First-principles data

formula	symmetry	functional	remark	result
HfNbC<sub>2</sub>	P4/mmm	r2SCAN	-	calculated bandgap energy 0.00 eV
ordered Hf<sub>0.5</sub>Zr<sub>0.5</sub>O<sub>2</sub>	P-4m2	r2SCAN+rVV10	doubtful: it includes the strain energy of another functional's geometry	formation enthalpy -3.89 eV atom⁻¹